DFT results

Compound  Symmetry  Case  Functional  Remark  Result
CaBi2  Cmcm  holes  r²SCAN+SOC  The undoped crystal's own electrons and holes change the coefficient by 10 μV/K or more up to 10²¹ per cm³ at 300 K, up to 10²¹ at 600 K and up to 10²¹ at 900 K, and the second set's often at heavier doping and lower temperature too. Those values, of which some even have their sign reversed, hang on the overlap, and on giving electrons and holes the same relaxation time. r2SCAN can close a real gap  Seebeck coefficient (1e+18 cm⁻³ doping, 300 K) -20 uV/K; Seebeck coefficient (1e+19 cm⁻³ doping, 300 K) -20 uV/K; Seebeck coefficient (1e+20 cm⁻³ doping, 300 K) -21 uV/K; Seebeck coefficient (1e+21 cm⁻³ doping, 300 K) -19 uV/K
NaLi2PO4  Pnma  electrons  HSE06+SOC  -  Seebeck coefficient (1e+18 cm⁻³ doping, 300 K) -420 uV/K; Seebeck coefficient (1e+19 cm⁻³ doping, 300 K) -228 uV/K; Seebeck coefficient (1e+20 cm⁻³ doping, 300 K) -77 uV/K
Ag3VSe2S2  Cmm2  holes  r²SCAN+SOC  The undoped crystal's own electrons and holes change the coefficient by 10 μV/K or more up to 10¹⁸ per cm³ at 600 K and up to 10¹⁹ at 900 K, and the second set's often at heavier doping and lower temperature too. Those values hang on the gap, and on giving electrons and holes the same relaxation time. r2SCAN usually makes a gap too narrow. HSE06 gives these bands a gap of 1.57 eV  Seebeck coefficient (1e+18 cm⁻³ doping, 300 K) 527 uV/K; Seebeck coefficient (1e+19 cm⁻³ doping, 300 K) 336 uV/K; Seebeck coefficient (1e+20 cm⁻³ doping, 300 K) 179 uV/K; Seebeck coefficient (1e+21 cm⁻³ doping, 300 K) 67 uV/K
ordered Bi2Te2.5Se0.5  C2/m  electrons  HSE06+SOC  -  Seebeck coefficient (1e+18 cm⁻³ doping, 300 K) -22 uV/K; Seebeck coefficient (1e+19 cm⁻³ doping, 300 K) -22 uV/K; Seebeck coefficient (1e+20 cm⁻³ doping, 300 K) -24 uV/K; Seebeck coefficient (1e+21 cm⁻³ doping, 300 K) -24 uV/K
La2SiO5  P21/c  holes  HSE06+SOC  -  Seebeck coefficient (1e+18 cm⁻³ doping, 300 K) 605 uV/K; Seebeck coefficient (1e+19 cm⁻³ doping, 300 K) 407 uV/K; Seebeck coefficient (1e+20 cm⁻³ doping, 300 K) 217 uV/K; Seebeck coefficient (1e+21 cm⁻³ doping, 300 K) 64 uV/K
Cu3Mg2SbO6  R-3c  electrons  r²SCAN+SOC  -  Seebeck coefficient (1e+18 cm⁻³ doping, 300 K) -441 uV/K; Seebeck coefficient (1e+19 cm⁻³ doping, 300 K) -247 uV/K; Seebeck coefficient (1e+20 cm⁻³ doping, 300 K) -91 uV/K; Seebeck coefficient (1e+21 cm⁻³ doping, 300 K) -18 uV/K
AgAuTeSe3  P21/m  electrons  HSE06+SOC  -  Seebeck coefficient (1e+18 cm⁻³ doping, 300 K) -376 uV/K; Seebeck coefficient (1e+19 cm⁻³ doping, 300 K) -190 uV/K; Seebeck coefficient (1e+20 cm⁻³ doping, 300 K) -69 uV/K; Seebeck coefficient (1e+21 cm⁻³ doping, 300 K) -37 uV/K
Ba3Te2Se  P-3m1  holes  HSE06+SOC  -  Seebeck coefficient (1e+18 cm⁻³ doping, 300 K) 430 uV/K; Seebeck coefficient (1e+19 cm⁻³ doping, 300 K) 244 uV/K; Seebeck coefficient (1e+20 cm⁻³ doping, 300 K) 113 uV/K; Seebeck coefficient (1e+21 cm⁻³ doping, 300 K) 35 uV/K
CaMgGeO4  Pnma  holes  r²SCAN+SOC  -  Seebeck coefficient (1e+18 cm⁻³ doping, 300 K) 714 uV/K; Seebeck coefficient (1e+19 cm⁻³ doping, 300 K) 516 uV/K; Seebeck coefficient (1e+20 cm⁻³ doping, 300 K) 321 uV/K; Seebeck coefficient (1e+21 cm⁻³ doping, 300 K) 146 uV/K
tetragonal SrC2  -  holes  HSE06+SOC  -  Seebeck coefficient (1e+18 cm⁻³ doping, 300 K) 695 uV/K; Seebeck coefficient (1e+19 cm⁻³ doping, 300 K) 497 uV/K; Seebeck coefficient (1e+20 cm⁻³ doping, 300 K) 301 uV/K; Seebeck coefficient (1e+21 cm⁻³ doping, 300 K) 125 uV/K
CaMgO2  Pnma  holes  r²SCAN+SOC  -  Seebeck coefficient (1e+18 cm⁻³ doping, 300 K) 675 uV/K; Seebeck coefficient (1e+19 cm⁻³ doping, 300 K) 477 uV/K; Seebeck coefficient (1e+20 cm⁻³ doping, 300 K) 283 uV/K; Seebeck coefficient (1e+21 cm⁻³ doping, 300 K) 112 uV/K
YAgSn  P63mc  electrons  HSE06+SOC  -  Seebeck coefficient (1e+18 cm⁻³ doping, 300 K) -13 uV/K; Seebeck coefficient (1e+19 cm⁻³ doping, 300 K) -13 uV/K; Seebeck coefficient (1e+20 cm⁻³ doping, 300 K) -13 uV/K; Seebeck coefficient (1e+21 cm⁻³ doping, 300 K) -13 uV/K
Sr2SnS3  Immm  holes  HSE06+SOC  -  Seebeck coefficient (1e+18 cm⁻³ doping, 300 K) 627 uV/K; Seebeck coefficient (1e+19 cm⁻³ doping, 300 K) 429 uV/K; Seebeck coefficient (1e+20 cm⁻³ doping, 300 K) 232 uV/K; Seebeck coefficient (1e+21 cm⁻³ doping, 300 K) 57 uV/K
ordered In1.5Ga0.5O3  R-3  holes  HSE06+SOC  -  Seebeck coefficient (1e+18 cm⁻³ doping, 300 K) 763 uV/K; Seebeck coefficient (1e+19 cm⁻³ doping, 300 K) 565 uV/K; Seebeck coefficient (1e+20 cm⁻³ doping, 300 K) 366 uV/K; Seebeck coefficient (1e+21 cm⁻³ doping, 300 K) 164 uV/K
HT-TiPtGe  Pnma  electrons  r²SCAN+SOC  The undoped crystal's own electrons and holes change the coefficient by 10 μV/K or more up to 10²⁰ per cm³ at 300 K, up to 10²¹ at 600 K and up to 10²¹ at 900 K, and the second set's often at heavier doping and lower temperature too. Those values, of which some even have their sign reversed, hang on the overlap, and on giving electrons and holes the same relaxation time. HSE06 gives these bands no gap  Seebeck coefficient (1e+18 cm⁻³ doping, 300 K) 25 uV/K; Seebeck coefficient (1e+19 cm⁻³ doping, 300 K) 22 uV/K; Seebeck coefficient (1e+20 cm⁻³ doping, 300 K) -10 uV/K; Seebeck coefficient (1e+21 cm⁻³ doping, 300 K) -39 uV/K
ordered Sn0.25Ge0.75Te  Pmn21  holes  HSE06+SOC  -  Seebeck coefficient (1e+18 cm⁻³ doping, 300 K) 434 uV/K; Seebeck coefficient (1e+19 cm⁻³ doping, 300 K) 249 uV/K; Seebeck coefficient (1e+20 cm⁻³ doping, 300 K) 111 uV/K; Seebeck coefficient (1e+21 cm⁻³ doping, 300 K) 45 uV/K
BaZrV2O8  P-3m1  holes  r²SCAN+SOC  -  Seebeck coefficient (1e+18 cm⁻³ doping, 300 K) 634 uV/K; Seebeck coefficient (1e+19 cm⁻³ doping, 300 K) 436 uV/K; Seebeck coefficient (1e+20 cm⁻³ doping, 300 K) 239 uV/K; Seebeck coefficient (1e+21 cm⁻³ doping, 300 K) 87 uV/K
LaYO3  Imma  holes  r²SCAN+SOC  -  Seebeck coefficient (1e+18 cm⁻³ doping, 300 K) 562 uV/K; Seebeck coefficient (1e+19 cm⁻³ doping, 300 K) 366 uV/K; Seebeck coefficient (1e+20 cm⁻³ doping, 300 K) 193 uV/K; Seebeck coefficient (1e+21 cm⁻³ doping, 300 K) 108 uV/K
Rb3CuO2  P21/c  holes  HSE06+SOC  The holes are so heavy that they may hop rather than move in bands, which the calculation assumes  Seebeck coefficient (1e+18 cm⁻³ doping, 300 K) 766 uV/K; Seebeck coefficient (1e+19 cm⁻³ doping, 300 K) 567 uV/K; Seebeck coefficient (1e+20 cm⁻³ doping, 300 K) 369 uV/K; Seebeck coefficient (1e+21 cm⁻³ doping, 300 K) 170 uV/K
CoAsS  Pmn21  electrons  r²SCAN+SOC  The undoped crystal's own electrons and holes change the coefficient by 10 μV/K or more up to 10¹⁹ per cm³ at 300 K, up to 10²⁰ at 600 K and up to 10²⁰ at 900 K, and the second set's often at heavier doping and lower temperature too. Those values, of which some even have their sign reversed, hang on the gap, and on giving electrons and holes the same relaxation time. r2SCAN usually makes a gap too narrow. HSE06 gives these bands a gap of 0.78 eV  Seebeck coefficient (1e+18 cm⁻³ doping, 300 K) 46 uV/K; Seebeck coefficient (1e+19 cm⁻³ doping, 300 K) -143 uV/K; Seebeck coefficient (1e+20 cm⁻³ doping, 300 K) -158 uV/K; Seebeck coefficient (1e+21 cm⁻³ doping, 300 K) -51 uV/K
Zr2TiNi3PdAs4  Pm  electrons  r²SCAN+SOC  The undoped crystal's own electrons and holes change the coefficient by 10 μV/K or more up to 10²¹ per cm³ at 300 K, up to 10²¹ at 600 K and up to 10²¹ at 900 K, and the second set's often at heavier doping and lower temperature too. Those values hang on the overlap, and on giving electrons and holes the same relaxation time. r2SCAN can close a real gap. HSE06 gives these bands no gap  Seebeck coefficient (1e+18 cm⁻³ doping, 300 K) -4 uV/K; Seebeck coefficient (1e+19 cm⁻³ doping, 300 K) -4 uV/K; Seebeck coefficient (1e+20 cm⁻³ doping, 300 K) -12 uV/K; Seebeck coefficient (1e+21 cm⁻³ doping, 300 K) -60 uV/K
BaSrLaBiO6  P-1  electrons  r²SCAN+SOC  -  Seebeck coefficient (1e+18 cm⁻³ doping, 300 K) -465 uV/K; Seebeck coefficient (1e+19 cm⁻³ doping, 300 K) -275 uV/K; Seebeck coefficient (1e+20 cm⁻³ doping, 300 K) -126 uV/K; Seebeck coefficient (1e+21 cm⁻³ doping, 300 K) -41 uV/K
SrNiTeO6  P312  electrons  r²SCAN+U+SOC  -  Seebeck coefficient (1e+18 cm⁻³ doping, 300 K) -686 uV/K; Seebeck coefficient (1e+19 cm⁻³ doping, 300 K) -488 uV/K; Seebeck coefficient (1e+20 cm⁻³ doping, 300 K) -294 uV/K; Seebeck coefficient (1e+21 cm⁻³ doping, 300 K) -128 uV/K
RhSi3P3  P21  holes  HSE06+SOC  -  Seebeck coefficient (1e+18 cm⁻³ doping, 300 K) 570 uV/K; Seebeck coefficient (1e+19 cm⁻³ doping, 300 K) 373 uV/K; Seebeck coefficient (1e+20 cm⁻³ doping, 300 K) 181 uV/K; Seebeck coefficient (1e+21 cm⁻³ doping, 300 K) 47 uV/K
CaV2O6  C2/m  electrons  HSE06+SOC  The electrons are so heavy that they may hop rather than move in bands, which the calculation assumes  Seebeck coefficient (1e+18 cm⁻³ doping, 300 K) -817 uV/K; Seebeck coefficient (1e+19 cm⁻³ doping, 300 K) -619 uV/K; Seebeck coefficient (1e+20 cm⁻³ doping, 300 K) -421 uV/K; Seebeck coefficient (1e+21 cm⁻³ doping, 300 K) -231 uV/K
Al8C3N4  R-3m  electrons  r²SCAN+SOC  The undoped crystal's own electrons and holes change the coefficient by 10 μV/K or more up to 10²¹ per cm³ at 300 K, up to 10²¹ at 600 K and up to 10²¹ at 900 K, and the second set's often at heavier doping and lower temperature too. Those values hang on the overlap, and on giving electrons and holes the same relaxation time. r2SCAN can close a real gap. HSE06 gives these bands no gap  Seebeck coefficient (1e+18 cm⁻³ doping, 300 K) 0 uV/K; Seebeck coefficient (1e+19 cm⁻³ doping, 300 K) 0 uV/K; Seebeck coefficient (1e+20 cm⁻³ doping, 300 K) 0 uV/K; Seebeck coefficient (1e+21 cm⁻³ doping, 300 K) 0 uV/K
SmBi2O4Cl  P4/mmm  electrons  r²SCAN+SOC  -  Seebeck coefficient (1e+18 cm⁻³ doping, 300 K) -352 uV/K; Seebeck coefficient (1e+19 cm⁻³ doping, 300 K) -168 uV/K; Seebeck coefficient (1e+20 cm⁻³ doping, 300 K) -49 uV/K
ScNbO4  Pnc2  holes  r²SCAN+SOC  The holes are so heavy that they may hop rather than move in bands, which the calculation assumes  Seebeck coefficient (1e+18 cm⁻³ doping, 300 K) 766 uV/K; Seebeck coefficient (1e+19 cm⁻³ doping, 300 K) 568 uV/K; Seebeck coefficient (1e+20 cm⁻³ doping, 300 K) 370 uV/K; Seebeck coefficient (1e+21 cm⁻³ doping, 300 K) 178 uV/K
RbY(SeO3)Cl2  P-1  holes  HSE06+SOC  The holes are so heavy that they may hop rather than move in bands, which the calculation assumes  Seebeck coefficient (1e+18 cm⁻³ doping, 300 K) 710 uV/K; Seebeck coefficient (1e+19 cm⁻³ doping, 300 K) 512 uV/K; Seebeck coefficient (1e+20 cm⁻³ doping, 300 K) 315 uV/K; Seebeck coefficient (1e+21 cm⁻³ doping, 300 K) 129 uV/K
SrZnSbF  P4/nmm  holes  r²SCAN+SOC  The undoped crystal's own electrons and holes change the coefficient by 10 μV/K or more up to 10¹⁹ per cm³ at 300 K, up to 10²⁰ at 600 K and up to 10²⁰ at 900 K, and the second set's often at heavier doping and lower temperature too. Those values, of which some even have their sign reversed, hang on the gap, and on giving electrons and holes the same relaxation time. r2SCAN usually makes a gap too narrow. HSE06 gives these bands a gap of 0.35 eV  Seebeck coefficient (1e+18 cm⁻³ doping, 300 K) -41 uV/K; Seebeck coefficient (1e+19 cm⁻³ doping, 300 K) 3 uV/K; Seebeck coefficient (1e+20 cm⁻³ doping, 300 K) 92 uV/K; Seebeck coefficient (1e+21 cm⁻³ doping, 300 K) 42 uV/K
Pr2NCl3  Ibam  holes  r²SCAN+SOC  -  Seebeck coefficient (1e+18 cm⁻³ doping, 300 K) 725 uV/K; Seebeck coefficient (1e+19 cm⁻³ doping, 300 K) 526 uV/K; Seebeck coefficient (1e+20 cm⁻³ doping, 300 K) 331 uV/K; Seebeck coefficient (1e+21 cm⁻³ doping, 300 K) 145 uV/K
rocksalt KBr  -  electrons  r²SCAN+SOC  -  Seebeck coefficient (1e+18 cm⁻³ doping, 300 K) -371 uV/K; Seebeck coefficient (1e+19 cm⁻³ doping, 300 K) -183 uV/K; Seebeck coefficient (1e+20 cm⁻³ doping, 300 K) -54 uV/K